* Al₃Cu₃SeS₅ (P31m, #157): PBEsol formation energy from the elements -0.72 eV/atom
* CuInSi₂O₆ (R3, #146), (0001)-plane biaxial strain: +1%: HSE06 V/N 9.9 Å³/atom
* ZrNbO4 (Pmmm): LDA N(E) within ~0.4 eV of EF 0.456 states/eV per atom
* WTiPt₂ (Cmmm, #65): EAM (force field) V/N 16.4 Å³/atom
* CaPt₂ZnGa (P4/nmm, #129): PBEsol elastic stiffness c33 177.0 GPa, elastic stiffness c44 31.43 GPa, Poisson's ratio (Voigt–Reuss–Hill average) 0.381, polycrystalline P-wave velocity 3.909 km/s, shear sound speed (polycrystalline) 1.716 km/s, elastic Debye temperature θD 219.7 K
* TaMoAsP (Imm2, #44), -0.75% uniaxial deformation along [100]: r2SCAN+rVV10 N(E) within ~0.2 eV of EF 0.359 states/eV per atom, mean Fermi speed 5.015 10⁵ m/s
* V₄W₃ (I4/mmm, #139), shear strain of +1.2% between the [110] and [001] directions: r²SCAN N(E) within ~0.2 eV of EF 1.010 states/eV per atom, E_strained − E_unstrained -0.084 meV atom⁻¹, shear stress -0.004 GPa
* LaPdGa₂ (Cmcm, #63): r²SCAN V/N 21.3 Å³/atom